DFT results

WCo [R-3m], (10-10) surface, 4.6 Å film | r²SCAN | E_surf 2.75 J/m2
Ta6Ru7(10-11) surface [R-3m, no. 166], 4.4 Å thin film | GGA-PBEsol | D(E) averaged from about 0.2 eV below to about 0.2 eV above E_F 1.141 states/eV per atom
ScRh2Si2 [I4/mmm, no. 139], substitutional silver impurity at the rhodium site (AgRh), site fraction 1/10 | r²SCAN | length of lattice vector a 3.977 Å | unit-cell parameter c 9.850 Å | average distance from the impurity site to the 4 nearest atoms 2.484 Å | relative change in mean atomic volume 1.067 %
Cs2VBr6 [Fm-3m, no. 225], substitutional lead impurity at the vanadium site (Pb_V), site fraction 1/4 | HLE16 | net magnetic moment of the simulation cell (spin only) 2.997 Bohr magnetons | largest on-site spin moment 1.919 Bohr magnetons
GeO2(010) surface [Pna21, no. 33], 10.8 Å thin film | HSEsol | conduction band minimum below the vacuum level 5.17 eV
Pt3In2 [P63/mmc, no. 194], substitutional mercury impurity at the indium site (HgIn) (site 2 of 3), site fraction 1/16 | HSE (remark: doubtful) | substitutional energy 1.38 eV
Hf3S4Te2 [P-3m1, no. 164], neutral tellurium on the hafnium site (TeHf) (3-fold site), simulation box of 36 atoms | LDA | D(E) averaged from about 0.4 eV below to about 0.4 eV above E_F 0.195 states/eV per atom
Tl2Pb2Se3(110) surface [C2/m, no. 12], 12.4 Å thin film | HSE | conduction band minimum below the vacuum level 3.27 eV
Co5Si [P4/mmm], (101) surface, 9.9 Å film | LDA | work function Φ 4.57 eV
NbCrS5 [P21/m, no. 11], two-dimensional (2D) nanosheet, 1-layer-thick film | HSE (remark: doubtful: the differences between the cells may be largely numerical noise or rounding) | work function Φ 5.40 eV
SrSn2Ge2(10-11) surface [P-3m1, no. 164], 10.6 Å thin film | r²SCAN | avg. NN distance r_NN 2.855 Å | separation of the film's two opposite outermost atomic planes 9.717 Å | min. internuclear distance 2.729 Å
Y4Rh [I-42d] | GGA-PBEsol | D(E) averaged from about 0.4 eV below to about 0.4 eV above E_F 1.198 states/eV per atom | degree of spin polarisation around E_F 0.38 % | largest on-site spin moment 0.028 Bohr magnetons